## silicon nitride wet-etch step in which H2O cleaves the Si-N bond of the model cluster Si(NH2)(OH)2-N(SiH3)2 in aqueous solution, 3 further explicit waters, in pure water, associative path
PBE0-D3(BJ)/SMD//B3LYP-D4 results
remark: this method missed its lab check; in ωB97M-V/SMD it lies below a neighboring minimum, so is no barrier from that side
free energy of the hydrogen-transfer transition state TS2 with respect to the isolated reactants at 25 °C: 48.8 kJ/mol
Gibbs energy of the third activated complex (breaking of the Si-N bond and transfer of H) minus that of the separated reactants at 25 °C: 48.2 kJ/mol

## loss of Br⁻ from SnBr2I on gas-phase electron attachment to leave neutral SnBrI
CCSD(T)//ωB97X-D3(BJ) results
remark: not checked against measurements
thermochemical threshold at 0 K: -1.80 eV

## amorphous In2O3, In atom (bonded to 5 O; to 6 O without the defect; 2.35 Å from the defect) at an O vacancy (charge 0; the missing O was bonded to 4 In; nearest metals In at 2.0 Å, In at 2.0 Å, In at 2.4 Å, In at 2.7 Å and In at 4.0 Å)
LAK on r²SCAN geometries results
remark: such values missed their lab check, which had only other elements; a learned potential made the glass; it may ionize in a larger cell; the sign means little, as η is near 1
¹¹⁵In NMR quadrupolar coupling parameter C_Q: 224 MHz

## a-InGaZnO (In:Ga:Zn = 1:2:1), O atom (bonded to 2 Ga and 1 Zn; 2.75 Å from the defect) at interstitial H (charge +1; as a hydroxyl; nearest metals Zn at 2.5 Å, Zn at 2.5 Å, Zn at 2.5 Å, Ga at 3.2 Å and Ga at 3.2 Å)
r²SCAN results
remark: not checked against measurements; a learned potential made the glass; without the cell's charged background, about 0.2 eV higher per unit of positive charge; with the core hole its sign may differ
O 1s XPS binding energy shift (initial-state approximation) referenced to the mean of all O sites in the defect-free film: -0.06 eV
initial-state O 1s core-level binding energy shift relative to the same atom in the defect-free structure: -0.06 eV

## clean amorphous Al2O3 surface, reaction AlCl3(py)2* + 3 H* (on O) → Al vacancy holding 3 H + AlCl3(py)2(g) (py = pyridine) at a top Al atom (originally bonded to 3 O), 1.11 nm² cell
ωB97M-V//r²SCAN+rVV10 results
remark: not checked against measurements; a state may be metastable; crowded by its periodic images; one patch of a glass that a learned potential made
energy required for desorption of the etch product: 2.58 eV

## amorphous Ga2O3, O atom (neighbours Ga at 1.86 Å (which has 4 O), Ga at 1.87 Å (3 O), Ga at 1.95 Å (5 O); 2.95 Å from the defect) at an O vacancy (charge +1; the missing O was bonded to 3 Ga; nearest metals Ga at 1.7 Å, Ga at 2.5 Å, Ga at 2.6 Å, Ga at 3.6 Å and Ga at 3.6 Å)
r²SCAN results
remark: a learned potential made the glass; this form is never the stable one in HSE06
s-channel spin population in the atom's projector augmented-wave sphere: 0.008 electrons
p component of the local spin magnetization in the PAW sphere: 0.042 electrons

## isolated Ti_ad on θ-TaN(0001) (clean, Ta termination), unreacted with the surface
r²SCAN+rVV10 results
remark: this method missed its lab check; the program warned about an electronic state; the slab's magnetism may be an artefact
energy released on adsorbing a free atom from vacuum (positive if exothermic): 5.23 eV

## oxygen vacancy in an Mo(110)/m-HfO2(010)/Mo(110) electrode stack, 1.6 Å from the electrode's outer plane at interface 1, at a site bonded to 2 Hf + 2 Mo, 9.4×10¹³ per cm²
PBEsol results
remark: one site in one model; only its sign was checked against measurements
electron barrier shift (positive for an increase in effective work function): 0.03 eV